First-principles data

harmonic transition-state theory on RPBE//rev-vdW-DF2 predicts that HCHO(ads) → HCO(ads) + H(ads) on Ir(111) at a Cl precoverage of 7.8 nm⁻² (1.03 nm² surface supercell) (remark: the layer rearranges into a higher form than its reference, and a lower one may exist; the search may have missed a lower arrangement of the layer; any barrier to entering the layer is left out) has a log₁₀ of the reaction probability per gas-surface collision at 300 °C, without blocking by the layer of -13.4.

harmonic transition-state theory on RPBE//rev-vdW-DF2 gives Ni(CH₂CHCH₂)₂* → Ni(CH₂CHCH₂)* + CH₂CHCH₂* on Al/Ni-terminated NiAl(110) with 22.4 Ni/nm² preadsorbed (0.94 nm² surface supercell) (remark: the barrier may be too high, as the path starts above the reactants' lowest state; the saddle has no imaginary mode on a rigid slab; the surface itself rearranges; the layer rearranges into a higher form than its reference, and a lower one may exist; the saddle is mainly another motion than the bond's breaking; may be too fast, as any rise to the separated fragments isn't counted) a log₁₀ of the surface reaction probability per collision from the gas phase at 300 °C of 0.0.

harmonic transition-state theory on r2SCAN+rVV10//rev-vdW-DF2 predicts that the reaction MoO2I2* → MoO2I* + I* on Mo(110) precovered with 14.3 Al per nm² (1.12 nm² cell) (remark: the same calculation in rev-vdW-DF2 missed its lab check on clean surfaces' barriers; may be too fast, as any rise to the separated fragments isn't counted) has a log₁₀ of the surface reaction probability per collision from the gas phase at 300 °C of 0.0.

harmonic transition-state theory on rev-vdW-DF2 predicts that the reaction Ru(cymene)(chd)* → Ru(cymene)* + chd* on Ru(10-15) precovered with 0.6 cymene per nm² (1.69 nm² cell, chd: 1,3-cyclohexadiene, cymene: p-cymene) (remark: this method missed its lab check on clean surfaces' barriers; the barrier may be far too high, as the path may not begin at the reactant's lowest pose; the layer rearranges into a higher form than its reference, and a lower one may exist; close to its periodic image, so may depend on the cell's size; the search may have missed a lower arrangement of the layer; may be too fast, as any rise to the separated fragments isn't counted) has a log₁₀ of the reaction probability per gas-surface collision at 300 °C, without blocking by the layer of 0.0.